First-principles data

Q: What does DFT-PBE give for Sr2RuHfO6 (I4/m)?
A: The magnetic moment is 0.20 μ_B/atom.